Computed values

| crystal | symmetry | system | measured | theory | remark | result |
|---|---|---|---|---|---|---|
| Rh2O3(II)-type Ga2O3 | - | substitutional nitrogen impurity at the oxygen site, crystallographic site 8d, x/a = 0.15, y/b = 0.39, z/c = 0.4 | Ga2O3 (β, C2/m): defect level above the valence band = 0.165 eV (film, for N, acceptor) | HSE | further charges may be stable | trap level Et − Ev (+/3+) 1.43 eV; trap depth Ec − Et (+/3+) 2.86 eV; trap level Et − Ev (0/+) 1.85 eV; trap depth Ec − Et (0/+) 2.44 eV; trap level Et − Ev (-/0) 2.19 eV; trap depth Ec − Et (-/0) 2.10 eV |
| LaCuS2 | P2_1/c | sulfur vacancy, crystallographic site 4e, x/a = 0.42, y/b = 0.12, z/c = 0.72 | - | HSE | further charges may be stable | trap level Et − Ev (0/2+) 1.25 eV; trap depth Ec − Et (0/2+) 0.95 eV; trap level Et − Ev (-/0) 1.95 eV; trap depth Ec − Et (-/0) 0.25 eV; trap level Et − Ev (2-/-) 2.11 eV; trap depth Ec − Et (2-/-) 0.08 eV |
| HgBeTe2 | I-42d | substitutional aluminum impurity at the beryllium site | - | r2SCAN+rVV10 with HSE06 band edges | - | trap level Et − Ev (0/+) 1.89 eV; trap depth Ec − Et (0/+) 0.02 eV |
| Pb3GeO5 | P2_1 | substitutional chlorine impurity at the oxygen site, site 2a: 0.12 0.69 0.89 | - | HSE | - | trap level Et − Ev (0/+) 3.27 eV; trap depth Ec − Et (0/+) 0.03 eV |
| CdInPSe | R3m | substitutional fluorine impurity at the selenium site | - | HSE | - | trap level Et − Ev (0/+) 1.35 eV; trap depth Ec − Et (0/+) 0.01 eV |
| hexagonal Ga2S3 | - | gallium self-interstitial | - | HSE | - | trap level Et − Ev (+/3+) 1.66 eV; trap depth Ec − Et (+/3+) 1.27 eV; trap level Et − Ev (0/+) 2.00 eV; trap depth Ec − Et (0/+) 0.92 eV; trap level Et − Ev (-/0) 2.69 eV; trap depth Ec − Et (-/0) 0.24 eV |
| Te4O9 | R-3 | N on O's site, site 18f at 0.03 0.77 0.55 | - | r2SCAN+rVV10 with HSE06 band edges | further charges may be stable | trap level Et − Ev (2+/3+) 0.76 eV; trap depth Ec − Et (2+/3+) 2.82 eV; trap level Et − Ev (+/2+) 1.32 eV; trap depth Ec − Et (+/2+) 2.25 eV; trap level Et − Ev (-/+) 1.47 eV; trap depth Ec − Et (-/+) 2.10 eV |
| InAlSb2 | P-4m2 | substitutional tin impurity at the indium site | - | HSE | further charges may be stable | trap level Et − Ev (0/+) 1.25 eV; trap depth Ec − Et (0/+) 0.01 eV |
| NdCuS2 | P2_1/c | neodymium vacancy | - | r2SCAN with HSE06 band edges | 4f levels left out | trap level Et − Ev (-/+) 0.17 eV; trap depth Ec − Et (-/+) 1.89 eV; trap level Et − Ev (3-/-) 0.61 eV; trap depth Ec − Et (3-/-) 1.45 eV |
| Ba2AlNbO6 | Fm-3m | substitutional potassium impurity at the barium site | - | r2SCAN with HSE06 band edges | - | trap level Et − Ev (-/0) 0.47 eV; trap depth Ec − Et (-/0) 4.02 eV |
| wurtzite ZnO | P6_3mc | substitutional silicon impurity at the zinc site next to a substitutional silicon impurity at the zinc site | - | r²SCAN | Si_Zn–Si_Zn(+4) may not be converged; at or just beyond a band edge in HSE06 | trap level Et − Ev (2+/4+) 1.56 eV |
| SrIn2S4 | Fddd | interstitial In | - | r2SCAN+rVV10 with HSE06 band edges | further charges may be stable | trap level Et − Ev (2+/3+) 0.82 eV; trap depth Ec − Et (2+/3+) 2.40 eV; trap level Et − Ev (+/2+) 0.82 eV; trap depth Ec − Et (+/2+) 2.39 eV; trap level Et − Ev (0/+) 3.17 eV; trap depth Ec − Et (0/+) 0.04 eV |